Calculated properties

| Formula | System | Theory | Remark | Result |
|---|---|---|---|---|
| amorphous In2O3 | O atom (neighbours In at 2.07 Å (which has 4 O), In at 2.11 Å (5 O), In at 2.16 Å (6 O); 2.58 Å from the defect) at an O vacancy (charge 0; the missing O was bonded to 3 In; nearest metals In at 1.7 Å, In at 2.1 Å, In at 2.3 Å, In at 3.3 Å and In at 4.0 Å), 1 eV broadening, energy scale calibrated to ZnO's measured peak | r²SCAN with a full core hole | not checked against measurements; a learned potential made the glass; the structure isn't a minimum in HSE06; it may ionize in a larger cell | peak cross-section of the O K-edge absorption (1st of 2 peaks) 0.90 Mb; peak cross-section of the O K-edge absorption (2nd of 2 peaks) 0.84 Mb |
| Mn at the coincidence interface of Cu(111) with Ti-terminated TiN(111) | one solute atom per 0.66 nm², matched at 4:3 surface cells, rotated by 30°, TiN strained by -2.4% and -2.4% | RPBE | not checked against measurements; an idealized interface, with no sites tried inside the TiN | segregation energy from a substitutional site in bulk Cu (negative if bound) (most stable site) -0.04 eV |
| a free-standing (111) film of 5 cation layers cut from polar orthorhombic (Pca21) HfO2 | polar axis c, with 1 H2O taken up on each face per 45 Å² cell | r²SCAN+rVV10 | not checked against measurements | change from the bulk in the spacing between cation layers 1 and 2 (counted from the polarization's positive face) -1.2 %; change from the bulk in the spacing between cation layers 2 and 3 (counted from the polarization's positive face) 0.9 %; change from the bulk in the spacing between cation layers 3 and 4 (counted from the polarization's positive face) 1.1 %; change from the bulk in the spacing between cation layers 4 and 5 (counted from the polarization's positive face) 0.5 % |
| diamond (carbon) | Re at a substitutional site, ground-state configuration in each charge state | DD-r²SCAN | - | isotropic principal value of the elastic dipole (positive if it expands the crystal) (charge +1, Fermi level at the valence band top) 42.6 eV |